| Compound | Symmetry | Theory | Remark | Energy of mixing from YRh2B2C and YRh2Ga2C in the I4/mmm structure [meV/atom] |
|---|---|---|---|---|
| orthorhombic Ga$_{3}$Rh$_{4}$Y$_{2}$BC$_{2}$ | Amm2 | DFT (r2SCAN) | doubtful: the cell and its end members may not have kept one structure | 50.32 |
| orthorhombic GaRh$_{2}$YBC | Fmm2 | DFT (r2SCAN) | doubtful: the cell and its end members may not have kept one structure | -2.939 |